formula & space group & system & functional & remark & result \\
\hline
Fe2Pt3PdNi2 & Pmm2 & - & SCAN & - & density of states within about 0.2 eV of the Fermi energy 0.591 states/eV per atom; electron spin polarization in an energy window around E_F -42.11 %; max. atomic spin moment m_s 3.431 μB \\
rhombohedral Ga2MgAs2 & R-3m & - & PET-MAD-S 1.6 (machine-learned potential) & without LO-TO splitting & highest-frequency Γ mode without LO–TO splitting 279 cm⁻¹ \\
PbSn3O4 & - & sheet, +2.4% uniaxial strain along a shortest lattice vector, other dimensions held & PBEsol & - & mean NN distance 2.199 Å; z_max − z_min of the atomic positions 2.372 Å; minimum first-shell distance around Sn 2.152 Å; d_max from Sn to its first coordination shell 2.301 Å \\
rhombohedral Sn2Ge5Pb & R3m & - & PET-OMat-S (machine-learned potential) & - & formation enthalpy 0.13 eV per atom \\